First-principles data

Rb2CdSiSe4 [I-42m]; r²SCAN+rVV10; mass density: 4.55 g/cm3; energy relative to the most stable decomposition products: 4 meV atom⁻¹; atomization energy per atom: 3.36 eV atom⁻¹
Tl2Hg3Te4 (thallium mercury telluride) [C2/c]; HSE06; electron complexity factor (HSE06): 1; effective mass m* of electrons along the axis of smallest mass from the HSE06 hybrid functional: 0.15 m_0; HSE06 electron effective mass along the heaviest direction: 0.23 m_0; smallest HSE06 direct gap between the first and second conduction bands near the band edge: 0.35 eV; assured electron complexity factor (HSE06): 0.9; assured electron density-of-states effective mass (HSE06): 0.14 m_0
TiTaSbO6 [P-1], gap: HSE06, wavelength: 266, period: 100, width: 30, height: 292; r²SCAN with the gap of HSE06, with independent particles; n (film, λ = 266 nm): 3.00; extinction coefficient κ of the film at a wavelength of 266 nm: 0.45
CaAl2P2 (calcium aluminum phosphide) [P6_3/mmc]; time-dependent r²SCAN; position of the main maximum of −Im(1/ε) in TD-DFT: 15.9 eV
MgMn2Rh2O8 (magnesium manganese rhodium oxide) [Imm2], start: r²SCAN; DFT (r²SCAN); r²SCAN bandgap before the G₀W₀ correction: 1.04 eV
Pd5AgP (palladium silver phosphide) [P4/mmm], spin-orbit: if heavy; r2SCAN; electrical resistivity of a square nanowire 8 nm wide at 300 K (r2SCAN, with any SOC correction): 24.1 μΩ cm
chalcopyrite MgSnAs2; HSE06; HSE06 lattice thermal conductivity in the a direction at 300 K from the phonon BTE: 13.68 W/m-K; lattice thermal conductivity κ_b at 300 K from HSE06 BTE calculations: 13.68 W/m-K; lattice part of the thermal conductivity parallel to c at 300 K (Boltzmann transport theory, HSE06 hybrid DFT): 14.56 W/m-K; phonon mean free path at 50% cumulative lattice thermal conductivity at 300 K (BTE, HSE06): 305.2 nm; mean phonon thermal conductivity κ_ph at 300 K for isotopically pure material (Boltzmann transport, HSE06): 14.24 W/m-K; relative weight of the four-phonon channel in the scattering of phonons that carry heat, from HSE06-based Boltzmann transport at 300 K: 9.8 %
brannerite-type zinc metavanadate [C2/m]; r²SCAN+U; ΔH_f: -2.2 eV atom⁻¹
MgCd7Te8 (magnesium cadmium telluride) [F-43m]; r²SCAN+rVV10; maximum acousto-optic figure of merit M_2 for longitudinal waves: 16.60 10⁻¹⁵ s³/kg; largest Brillouin scattering figure of merit n⁷p²/ρv: 12.9 10⁻⁹ m² s/kg; pressure coefficient of the mean refractive index: -6.24 10⁻³ per GPa; largest stress-optical coefficient: 50.27 per TPa
rock-salt nickel(II) oxide; r²SCANh; ΔH_f: -1.5 eV atom⁻¹; vs lab value: formation enthalpy = -244 kJ/mol (298 K)
SrBi2O6 (strontium bismuth oxide) [P-31m]; r2SCAN; ΔH_f: -1.5 eV atom⁻¹
RhTh2Br2 (rhodium thorium bromide) [R-3m]; HSE06+D3; total magnetic moment per atom: 0.0 Bohr magnetons per atom
S12A7(110) slab [I-4]; r²SCAN+rVV10 (remark: perhaps lowered by a distortion); specific surface energy: 1.2 J/m2
BeCdSi2P4 [I-4]; HSE06; calculated minimum direct band gap: 2.05 eV
ScSb3Te6 [R-3m], scheme: MBD-FI, parts: layers; HSE06+TS (on r²SCAN+rVV10's structures, with its gain from restacking); HSE06+TS exfoliation energy: 18.0 meV/Å²
ZnTa2O6 [Imm2]; r²SCAN+rVV10; bulk modulus: 194 GPa